* pyrite-type cobalt diselenide, element: H: the filling of voids (a learned potential's choice of filling) H atoms taken up per formula unit 1